Computed values

Calculations on the ligand transfer F* + SiHCl(CH3)2 → H* + SiFCl(CH3)2, which hands H to a top Al atom (originally bonded to 3 O and 3 F) on fluorinated α-Al2O3(0001), with 15.3 F per nm² (1.37 nm² cell) with rev-vdW-DF2//r2SCAN+rVV10 (remark: r2SCAN+rVV10 missed its lab check on barriers) yield an activation energy Ea, referenced to the adsorbed state of 2.97 eV, a TS energy relative to separated reactants of 2.72 eV, a reverse barrier from the adsorbed products of 2.40 eV and an overall barrier height with desorption, max(Ej − Ei) for state j after state i of 2.97 eV. With HSE06 on r2SCAN geometries, we obtain for a Ga atom (bonded to 5 O at 1.87 to 2.02 Å) in amorphous Ga2O3 (a-Ga2O3) (pristine structure from quench run 3) (remark: such values missed their lab check; a learned potential made the glass) a NQCC C_Q for Ga-71 of 6.2 MHz.